DFT (r2SCAN) run on KMnS2 (space group Pnma, No. 62) finished: E_f = -1.2 eV atom⁻¹
r²SCAN+rVV10 run on BaZn3S4 (11-22) (space group P3121, No. 152) finished: γ_surf = 0.7 J/m2